Calculated properties

PBEsol run on Ca2ZnSn2 (space group C2/m) (remark: without LO-TO splitting) finished: ω_max(Γ) = 192 1/cm
r2SCAN run on ordered LiSn0.5Ge0.5Se2 (space group No. 121) (remark: without LO-TO splitting) finished: ω_max(Γ) = 364 1/cm
rVV10 run on C18H10Br2N2O4 (space group P21/c), at 0.5 GPa (remark: doubtful: the cell's symmetry or starting geometry may have kept it from a lower structure; without LO-TO splitting) finished: ω_max(Γ) = 3146 1/cm
rVV10 run on C20H10I8O4 (space group No. 2) (remark: without LO-TO splitting) finished: ω_max(Γ) = 3111 1/cm
MACE-MPA-0 (machine-learned potential) run on BaMnS2O8 (space group No. 148) (remark: without LO-TO splitting) finished: ω_max(Γ) = 1099 1/cm
SevenNet-0 (machine-learned potential) run on RuNi7Ge4 (space group No. 164) (remark: without LO-TO splitting) finished: ω_max(Γ) = 256 1/cm
HSE06 run on SrCuMnGe2 (space group I-4m2) (remark: without LO-TO splitting) finished: ω_max(Γ) = 225 1/cm
r2SCAN run on ScAlO3 (space group No. 194) (remark: without LO-TO splitting) finished: ω_max(Γ) = 788 1/cm